Computed values

[RPBE] oxygen vacancy near the interface of silicon (001) with Si4O5N2, 0.3 Å into the amorphous Si4O5N2 from interface 1, total charge 0, reaction: Si-Si + H2 → Si-H + H-Si (remark: one path at one site in one model; not checked against measurements): forward reaction barrier = 1.48 eV, backward barrier = 2.07 eV, reaction energy ΔE_r (E_FS − E_IS) = -0.59 eV
[r2SCAN meta-GGA] regular silicon-silicon bond near the interface of SiO2 with (001) silicon (structural model 2), 1.9 Å into the Si from interface 1, total charge 0, reaction: Si-Si + H2O → Si-OH + H-Si (remark: one path at one site in one model; not checked against measurements): forward reaction barrier = 1.75 eV, backward barrier = 2.20 eV, reaction energy ΔE_r (E_FS − E_IS) = -0.46 eV
[RPBE] threefold-coordinated Si with two C and one N neighbours and an unpaired dangling bond, near the nitrided SiO2/4H-SiC(11-20) interface, 0.6 Å into the 4H-SiC from interface 2, total charge 0, reaction: Si-H → bare Si + H on a nearby anion (remark: one path at one site in one model; the same calculation in HSE06 missed its lab check): forward reaction barrier = 3.05 eV, backward barrier = 1.40 eV, reaction energy ΔE_r (E_FS − E_IS) = 1.65 eV
[HSE06 hybrid DFT] O-vacancy defect near the interface of an amorphous SiO2 film on amorphous InGaZnO4, 5.5 Å into the amorphous SiO2 from interface 1, total charge 0, reaction: Si-Si + H2 → Si-H + H-Si (remark: one path at one site in one model; may include a change elsewhere in the stack; not checked against measurements): forward reaction barrier = 2.32 eV, backward barrier = 2.62 eV, reaction energy ΔE_r (E_FS − E_IS) = -0.30 eV
[HISS] SiO2 on strained Si0.75Ge0.25(110), lattice-matched in-plane to Si, Si dangling bond (backed by three Si, a centre of the Pb family) near the interface, 0.9 Å into the Si0.75Ge0.25 from interface 1, total charge 0, reaction: Si• + HF → Si-F + H (remark: one path at one site in one model; the released atom ends up bonded, not free; not checked against measurements): forward reaction barrier = 1.19 eV, backward barrier = 1.25 eV, reaction energy ΔE_r (E_FS − E_IS) = -0.06 eV
[r2SCAN meta-GGA] ordinary bond between two As atoms in the near-interface region of Al2O3 on (001)-oriented, As-terminated In0.5Ga0.5As, 1.2 Å into the In0.5Ga0.5As from interface 1, the upper As-terminated (001) face of In0.5Ga0.5As against Al2O3, total charge 0, reaction: among the atoms of As-As + H2, a step that breaks As-As and H-H and forms As-H and As-H (remark: one path at one site in one model; a more direct path may be much lower; not checked against measurements): forward reaction barrier = 0.97 eV, backward barrier = 0.64 eV
[HISS] oxygen atom at a regular site near the amorphous Al2O3/amorphous In3GaZn2O8 interface, 2.8 Å into the amorphous In3GaZn2O8 from interface 2, total charge +1, reaction: O-H → H on another O, sought towards the channel's middle (remark: one path at one site in one model; not checked against measurements): forward reaction barrier = 0.19 eV, backward barrier = 0.21 eV, reaction energy ΔE_r (E_FS − E_IS) = -0.02 eV
[HSE06 hybrid DFT] O-vacancy defect near the interface of an amorphous ZrO2 film on amorphous Al2O3, 1.9 Å into the amorphous Al2O3 from interface 1, total charge +1, reaction: H in the O vacancy → the vacancy + H on a nearby anion (remark: one path at one site in one model; the reactants have a lower arrangement; not checked against measurements): forward reaction barrier = 2.13 eV